Simulation summary

PBEsol, from the optical spectrum predicts that Au₂Zn₂Sn (space group No. 139) (wavelength: 633, thickness: 10) has a ħω_p (Drude) of 6.91 eV.